Compound & Symmetry & Case & Functional & Remark & Result & experiment \\
\hline
ordered CaSe0.5Te0.5 & P-6m2, #187 & same cell size and shape as Mn2SeTe & HSE06 hybrid DFT & - & calculated energy gap 1.21 eV & - \\
S3W & P4/nmm, #129 & - & PET-OMAD-S (machine-learned potential) & without LO-TO splitting & highest Γ-point phonon frequency 539 cm^-1 & - \\
Mg4Zr2SnSiN8 & P1 & - & DFT (PBE) & - & CBM effective mass 0.43 m0 & - \\
TiNiSi & F-43m & +1.6% uniaxial strain along [111] & HSEsol & - & calculated energy gap 0.95 eV & - \\
HfSi3C3Sn & Cm & - & DFT (PBE) & - & V/N 14.5 Å^3/atom & - \\
ordered Ga0.75Al0.25As & Cm, #8 & -0.5% (001) biaxial strain & HSE06@PBE & - & calculated Eg^dir 1.522 eV & Ga0.75Al0.25As (alloy, F-43m): band gap = 1.81 eV (film, 300 K, direct, reflectivity) \\
BaLaNaO6Te & F-43m, #216 & - & r²SCAN+D4 & - & calculated energy gap 3.70 eV & - \\
MnPS3 & - & ultrathin sheet & HSEsol & not the ground state & total magnetic moment per atom 1.00 μB per atom & - \\
Si3GeSn2 & Imm2 & -2% biaxial strain in the (001) plane & DFT-LDA & - & density of states within about 0.2 eV of the Fermi energy 0.086 states/eV per atom; E_strain 7.900 meV/atom; mean in-plane stress (negative in compression) -2.666 GPa & - \\
Mo6GaAs & Pm-3 & +1% biaxial strain in the (001) plane & DFT (PBE) & - & V/N 15.5 Å^3/atom & - \\
CCr2Fe2 & P4/mmm, #123 & - & PET-OMat-S (machine-learned potential) & - & V/N 10.3 Å^3/atom & - \\
Mo2Si6W & C222, #21 & - & DFT (PBE) & - & V/N 13.6 Å^3/atom & - \\